Computed values

DFT (PBEsol) predicts that SrSnV2O8 (P-3m1) (remark: doubtful: two programs disagree under PBEsol) has a longitudinal speed of sound in a polycrystal of 5.211 km/s.

vdW-DF2 gives Mg2Zn3CdSe2Te4 (C2) an energy of formation of -0.76 eV per atom.